DFT results

CeK2LaS4 (space group P2/m) by r²SCAN+rVV10 → K 3p PDOS per atom integrated over occupied states 6.0, centre of gravity of the occupied K 3p states with respect to the top of the valence band -14.42 eV, La 5d PDOS per atom integrated over occupied states 1.7, La 4f PDOS per atom integrated over occupied states 0.2, centre of gravity of the occupied La 4f states with respect to the top of the valence band -2.52 eV, Ce 5d PDOS per atom integrated over occupied states 1.7
NbPd7 (space group I4/mmm) by DFT (r2SCAN) → Nb 4d PDOS per atom integrated over occupied states 3.9, occupied Nb 4d band centre relative to EF -3.53 eV, Pd 4d PDOS per atom integrated over occupied states 9.3, occupied Pd 4d band centre relative to EF -2.96 eV
Ag5MgY2 (space group I4/mmm) by DFT (r2SCAN) → Y 4d PDOS per atom integrated over occupied states 2.2, occupied Y 4d band centre relative to EF -2.09 eV, Ag 4d PDOS per atom integrated over occupied states 9.8, occupied Ag 4d band centre relative to EF -5.20 eV
Al5CaPdPt (space group Imm2) by DFT (r2SCAN) → Pd 4d PDOS per atom integrated over occupied states 9.4, occupied Pd 4d band centre relative to EF -4.24 eV, Pt 5d PDOS per atom integrated over occupied states 9.1, occupied Pt 5d band centre relative to EF -4.40 eV, Al 3p PDOS per atom integrated over occupied states 2.3, occupied Al 3p band centre relative to EF -3.51 eV
C6H16Cl2GeN8 (space group C2/c) by r²SCAN+rVV10 → Ge 4s PDOS per atom integrated over occupied states 1.0, centre of gravity of the occupied Ge 4s states with respect to the top of the valence band -8.96 eV, Ge 4p PDOS per atom integrated over occupied states 1.4, centre of gravity of the occupied Ge 4p states with respect to the top of the valence band -4.99 eV, C 2p PDOS per atom integrated over occupied states 3.1, centre of gravity of the occupied C 2p states with respect to the top of the valence band -4.81 eV
Cu2NiO6Te (space group I2_12_12_1) by r²SCAN+U → Te 5p PDOS per atom integrated over occupied states 1.3, centre of gravity of the occupied Te 5p states with respect to the top of the valence band -6.14 eV, O 2p PDOS per atom integrated over occupied states 5.1, centre of gravity of the occupied O 2p states with respect to the top of the valence band -3.32 eV
CrF4Mn (space group P2_1/c) by r²SCAN+U → Mn 3d PDOS per atom integrated over occupied states 5.1, centre of gravity of the occupied Mn 3d states with respect to the top of the valence band -3.52 eV, Cr 3d PDOS per atom integrated over occupied states 4.3, centre of gravity of the occupied Cr 3d states with respect to the top of the valence band -1.55 eV, F 2p PDOS per atom integrated over occupied states 5.7, centre of gravity of the occupied F 2p states with respect to the top of the valence band -6.27 eV
Cr2MnO6V (space group P1) by r²SCAN+U → O 2p PDOS per atom integrated over occupied states 5.0, centre of gravity of the occupied O 2p states with respect to the top of the valence band -4.56 eV